Calculated properties

silver indium telluride (AgIn₅Te₈) [P4̄2m] by r2SCAN+rVV10 → V/N 35 Å³/atom